Within LDA, Pt2RuNiSi4 [Pm] is found to have a near-Fermi-level density of states (DOS, window half-width ≈ 0.2 eV) of 0.357 states/eV per atom.

ruthenium tetroxide (RuO4) [#15] was studied in LDA, where its average volume per atom equals 13 A^3/atom.

Within r2SCAN, CuAlSiTe4 [I-4] (remark: doubtful) is found to have a hole effective mass (harmonic mean over directions) of 0.366 m₀.

Mn2MoB4 [#71] was studied in r2SCAN, where its net spin moment equals 0.6 μB/atom.

Within MACE-MPA-0 (machine-learned potential), PdPtFe4 [#216] (+2% axial strain in the [001] direction) is found to have an average volume per atom of 13 A^3/atom.

Mn3Sn2Se2 [R-3m] was studied in PBEsol, where its calculated electronic band gap equals 0.0 eV.

Within LDA, Mn2IrO4 [P2/m] is found to have a near-Fermi-level density of states (DOS, window half-width ≈ 0.4 eV) of 0.271 states/eV per atom, a spin polarization near E_F of 31.76 % and a largest single-site spin moment (m_max) of 4.346 μ_B.

Na2CsSb [#225] was studied in MACE-MPA-0 (machine-learned potential), where its longitudinal acoustic velocity (polycrystalline average) equals 2.474 km/s, its speed of sound (shear waves, polycrystal) equals 1.163 km/s and its θ_D^el equals 121.5 K.